DFT results

* ordered Ta0.25Nb0.75Co3 (Pmm2, no. 25), -2.4% uniaxial strain along [010]: PBE density of states within about 0.4 eV of the Fermi level 1.044 states/eV per atom
* ordered W0.5Mo0.5Se0.25Te1.75 (Pm, no. 6): optB88-vdW density of states within about 0.4 eV of the Fermi level 0.293 states/eV per atom